DFT results

Formula & Symmetry & Theory & Minimum optical phonon frequency ω$_{min}$ at the Γ point (imaginary modes negative) [cm^-1] \\
\hline
trigonal Rh$_{3}$Ag$_{2}$Sb & P$\bar{3}$m1, no. 164 & PET-OMAD-S (machine-learned potential) & 81.81 \\
tetragonal Ni$_{6}$AlSi & P4/mmm, no. 123 & DFT-r2SCAN & 154.7 \\